Computed values

When the NH3/Ge(100) adsorption system, bare p(2×2) substrate with buckled dimers (molecular adsorption, coverage 0.78 nm⁻²) is calculated with r²SCAN+rVV10, the shortest N_ads–Ge_surf bond distance is 2.12 angstrom and the largest change in N-H bond length on adsorption is 0.005 angstrom.